Simulation summary

- O1-nickel(IV) oxide: HSE06+D3 m_e* 0.85 m₀
- orthorhombic Zn₆Hg₂S₆TeSe (space group Imm2, no. 44), +1.6% biaxial strain in the (001) plane, other dimensions held: DFT (PBEsol) m_e* 0.08 m₀
- Sr2GeO4 (space group Fddd), +0.8% uniaxial strain along [100]: DFT (PBEsol) m_e* 0.39 m₀
- rhombohedral Mg₄Hg₃S₆Se (space group R3m, no. 160): DFT (PBEsol) m_e* 0.11 m₀